SrNbO3 (Imma) | HSE06 (remark: doubtful: it includes the strain energy of another functional's geometry) | E_form -2.9 eV atom⁻¹
CdPbSe3Sn2Te (Pmmm) | r2SCAN | E_form -0.5 eV atom⁻¹
Ba2InSr (P4mm) | PBEsol | mass per unit volume 4.349 g/cm³ | mean nearest-neighbour (NN) spacing 3.655 Å | a-axis lattice constant 4.161 Å | c lattice constant 10.52 Å | mean distance between the indium site and the 8 closest atoms 3.510 Å
HfSc2Ru3 (P4/mmm) | MS2 | electronic density of states near the Fermi level (within about 0.2 eV) 0.523 states/eV per atom